DFT results

Within r2SCAN meta-GGA, the F_O defect in amorphous InGaZnO4 with a low mass density of 4.75 g cm⁻³ (at an O site originally bonded to Ga at 1.82 Å, In at 2.07 Å, In at 2.17 Å) (remark: a learned potential made the glass; not checked against measurements; one site in one model) is found to have a V_O filling energy per ½F2 (charge 0 vacant, +1 occupied, ε_F at the CBM, negative if energy is released) of -4.28 eV and a V_O filling energy per ½F2 (charge +2 vacant, +1 occupied, ε_F at the CBM, negative if energy is released) of -5.64 eV.